Computed values

| compound | symmetry | functional | result |
|---|---|---|---|
| calcium indium plutonium bromide (CaInPuBr6) | P-31c | r²SCAN+U | 4p-projected electron count per Br site in the occupied bands 5.5; band center ε_4p − E_VBM of occupied Br states -2.26 eV |
| Sr6Au3Zn | P21/m | r2SCAN | E_f -0.50 eV/atom |
| La4MgGa3 intermetallic | P4/mmm | r2SCAN | 5d-projected electron count per La site in the occupied bands 2.3; La 5d-band center vs. EF (occupied states) -1.64 eV; 4f-projected electron count per La site in the occupied bands 0.2; La 4f-band center vs. EF (occupied states) -0.89 eV; 4s-projected electron count per Ga site in the occupied bands 1.2; Ga 4s-band center vs. EF (occupied states) -5.82 eV |
| hafnium nitride (Hf6N) | P-31m | r2SCAN | electric field gradient (EFG) Vzz at hafnium nuclei -16.7 ×10²¹ V/m²; electric field gradient asymmetry η at the hafnium nucleus 0.27; magnitude of e²qQ/h at the Hf site 1357 MHz; highest NQR transition frequency for Hf 289 MHz; electric field gradient (EFG) Vzz at nitrogen nuclei -0.36 ×10²¹ V/m²; electric field gradient asymmetry η at the nitrogen nucleus 0.00 |
| europium uranium nitride (EuU4N5) | R-3m | r2SCAN | modulus of the Eu atomic spin moment with SO coupling 6.55 μB; modulus of the U atomic spin moment with SO coupling 1.36 μB |
| Sc4FePd3 intermetallic | P4/mmm | r2SCAN | 3d-projected local density of states at the Fermi level per eV per scandium atom 0.59; 3d-projected local density of states at the Fermi level per eV per iron atom 1.49; 4d-projected local density of states at the Fermi level per eV per palladium atom 0.17 |
| nickel palladium phosphide (Ni2PdP) | Cmcm | r2SCAN | ε″ (interband, 0.5 eV) 40; ε″ (interband, 0.75 eV) 45; ε″ (interband, 1 eV) 35; ε″ (interband, 1.25 eV) 28; ε″ (interband, 1.5 eV) 28; ε″ (interband, 2 eV) 16 |
| NbO2F | Imma | r2SCAN | E_f -3.02 eV/atom |